{"formula": "CaBi2TiO6", "sg": "#146", "xc": "r2SCAN", "mass density [g/cc]": 7.088, "avg. NN distance rNN [Å]": 2.079, "a [Å]": 5.800, "unit-cell parameter c [Å]": 14.52, "average distance from the Ti site to its 3 nearest neighbors [Å]": 1.899}
{"formula": "tin ditelluride", "sg": "#194", "xc": "r2SCAN+rVV10", "mass density [g/cc]": 6.670, "avg. NN distance rNN [Å]": 3.057, "a [Å]": 4.153, "unit-cell parameter c [Å]": 12.46, "min. NN distance for Sn [Å]": 3.057}
{"formula": "NiPtCu3", "sg": "#44", "xc": "r2SCAN", "mass density [g/cc]": 12.19, "avg. NN distance rNN [Å]": 2.496, "a [Å]": 2.626, "cell length b [Å]": 3.574, "unit-cell parameter c [Å]": 12.90, "average distance from the Pt site to its 12 nearest neighbors [Å]": 2.609}
{"formula": "CdSn2S3", "sg": "#63", "xc": "r2SCAN+rVV10", "mass density [g/cc]": 5.378, "avg. NN distance rNN [Å]": 2.700, "a [Å]": 5.725, "cell length b [Å]": 16.85, "unit-cell parameter c [Å]": 5.712}
{"formula": "Rb2TeCl4Br2", "sg": "#139", "xc": "HSE06", "mass density [g/cc]": 3.300, "avg. NN distance rNN [Å]": 2.842, "a [Å]": 7.519, "unit-cell parameter c [Å]": 10.68, "average distance from the Te site to its 6 nearest neighbors [Å]": 2.588}
{"formula": "Y2S3", "sg": "P21/m", "xc": "PBEsol", "mass density [g/cc]": 3.810, "avg. NN distance rNN [Å]": 2.698, "a [Å]": 7.345, "cell length b [Å]": 3.990, "unit-cell parameter c [Å]": 8.183, "β (conventional cell) [°]": 95.16, "experimental value": "Y2S3 (monoclinic, P21/m): density 3.87 g/cm³ (theoretical density)"}
{"formula": "NbIrGe", "sg": "#111", "xc": "r2SCAN", "mass density [g/cc]": 10.83, "avg. NN distance rNN [Å]": 2.599, "a [Å]": 6.121, "unit-cell parameter c [Å]": 5.859, "d_avg (Nb site to first-shell neighbours) [Å]": 2.715}
{"formula": "LuSiO", "sg": "#166", "xc": "r2SCAN", "mass density [g/cc]": 7.478, "avg. NN distance rNN [Å]": 2.261, "a [Å]": 3.717, "unit-cell parameter c [Å]": 24.39, "average distance from the Lu site to its 4 nearest neighbors [Å]": 2.222}
{"formula": "SrGeS2", "sg": "#123", "xc": "r2SCAN", "mass density [g/cc]": 3.862, "avg. NN distance rNN [Å]": 2.885, "a [Å]": 4.089, "unit-cell parameter c [Å]": 5.770, "average distance from the Sr site to its 6 nearest neighbors [Å]": 2.889}
{"formula": "Cu2CdSiSe2Te2", "sg": "#5", "xc": "r2SCAN", "mass density [g/cc]": 5.622, "avg. NN distance rNN [Å]": 2.448, "a [Å]": 12.72, "cell length b [Å]": 5.954, "unit-cell parameter c [Å]": 5.932, "β (conventional cell) [°]": 116.5}
{"formula": "Ga5N2P2Sb", "sg": "#119", "xc": "r2SCAN", "mass density [g/cc]": 5.239, "avg. NN distance rNN [Å]": 2.192, "a [Å]": 3.645, "unit-cell parameter c [Å]": 26.74}
{"formula": "GdY3Ga4O12", "sg": "#6", "xc": "PBEsol", "mass density [g/cc]": 6.764, "avg. NN distance rNN [Å]": 2.031, "a [Å]": 5.253, "cell length b [Å]": 7.549, "unit-cell parameter c [Å]": 5.540, "β (conventional cell) [°]": 90.03}